DFT results

Crystal  Space group  System  Functional  Remark  Result
Ba2SbO6  Fm-3m  -  MACE-MPA-0 (machine-learned potential)  without LO-TO splitting  highest-frequency Γ mode without LO–TO splitting 586 cm⁻¹
MgZn4SeS2Te2  Cm  -  HSE06 hybrid DFT  -  mean Se–neighbor distance (4 nearest neighbors) 2.492 Å; mean S–neighbor distance (4 nearest neighbors) 2.417 Å
beta-lead(IV) oxide  P42/mnm  (100) in-plane biaxial strain of +2.4%  HSE06 hybrid DFT  doubtful: the gap is so narrow that the bands may be crossed or inverted  calculated lowest direct band-gap energy E_dir 0.450 eV
NiMoTi2  P4/mmm  -  WC  -  V/N 14.3 A^3/atom
Hf2CP  P63/mmc  -  DFT (PBEsol)  -  intrinsic resistivity at 300 K 26.3 μΩ·cm
Mg2Ti3  R-3m  -  vdW-DF-C09  -  magnetization M 0.39 μ_B/atom
ordered In0.8Ga0.2As0.6Sb0.4  R3m  (11-20) plane strained biaxially by +1.5%, remaining dimensions unchanged  PET-OMAD-S (machine-learned potential)  -  strain energy per atom 4.617 meV per atom; mean biaxial stress (tension positive) 1.626 GPa
A15 AuTa3  Pm-3n  (001) plane strained biaxially by +1%, remaining dimensions unchanged  HSE06 hybrid DFT  without LO-TO splitting  highest-frequency Γ mode without LO–TO splitting 247 cm⁻¹
ordered Sr2AsBr0.5I0.5  R-3m  -  r2SCAN meta-GGA  -  static relative permittivity 11.2
MgTi2W  P4/mmm  -  LAK  -  density of states within about 0.2 eV of the Fermi energy 0.858 states/eV per atom; avg. Fermi velocity v_F 2.792 10⁵ m/s
PdRb2H6  Fm-3m  -1.6% [110] uniaxial strain  DFT (PBEsol)  -  calculated VBM–CBM gap 3.37 eV
ordered Si0.5Ge0.5  P-4m2  -  optPBE-vdW  -  calculated lowest direct band-gap energy E_dir 0.609 eV
Si3Ni2  Immm  on the lattice of Al3Ni2  r2SCAN meta-GGA  -  average nearest-neighbor distance 2.389 Å; Si-site bond distance averaged over the first neighbor shell 2.654 Å
ordered Ba0.75Ca0.25Te  Cmmm  (001) in-plane biaxial strain of -1%  mBEEF  -  strain energy per atom 1.707 meV per atom; mean biaxial stress (tension positive) -0.611 GPa
Ga2MgSr  R3m  -  SevenNet-l3i5 (machine-learned potential)  -  minimum optical phonon frequency ω_min at the Γ point (imaginary modes negative) 76.01 cm⁻¹
Ta4CoGe  I422  -  PET-OMat-S (machine-learned potential)  -  maximum zone-centre vibrational frequency of the computational cell 275.5 cm⁻¹